HSE06 run on IrF3 (space group R-3c) finished: calculated band gap = 3.23 eV
PBE run on Li4CsF5 (space group C2/m) finished: energy of formation = -2.85 eV/atom
r2SCAN run on ZnS2O7 (zinc pyrosulfate) (space group C2) finished: electronic permittivity by r2SCAN = 2.66
DD-RSH-CAM with spin-orbit coupling run on ZnCdBa4P4 (space group P21) finished: calculated band gap = 1.41 eV
r2SCAN run on Cu2IrO3 (space group C2/m) finished: net moment = 0.17 μB/atom
HSE06 run on VCu3TeS3 (space group R3m) finished: calculated band gap = 1.64 eV
r2SCAN run on Rh3Nb5C (space group P63/mcm) finished: net moment = 0.00 μB/atom
r2SCAN+rVV10 run on cubic germanium(II) telluride finished: energy of formation = -0.02 eV/atom; vs observed: GeTe (R3m): formation enthalpy -0.174 eV/atom
r2SCAN+rVV10, harmonic run on TaRbO2F2 (space group P4/mmm) finished: lowest optical phonon at Γ (negative if imaginary) by r2SCAN = -63 cm⁻¹, highest phonon at Γ without the LO shift by r2SCAN = 593 cm⁻¹, lowest phonon among the waves that double the cell (negative if imaginary) by r2SCAN = -95 cm⁻¹, most imaginary phonon (negative, or 0 if there is none) by r2SCAN = -95 cm⁻¹, top of the phonon spectrum by r2SCAN = 1011 cm⁻¹
G0W0@r2SCAN run on BaHfB2O6 (space group R-3m), start: r²SCAN finished: least direct gap by G0W0 from r2SCAN = 6.94 eV, excess of the least direct gap over the band gap by G0W0 from r2SCAN = 0.00 eV
the learned potential PET-MAD, at its own relaxed structure and not DFT's run on Pt3WMg2 (space group P4/mmm) finished: volume by a learned potential = 15.46 Å³ per atom, formation energy by a learned potential = -0.658 eV per atom, energy above rivals by a learned potential = 48 meV per atom
PBE run on YBO3 (yttrium orthoborate) (space group R-3c) finished: net moment = 0.00 μB/atom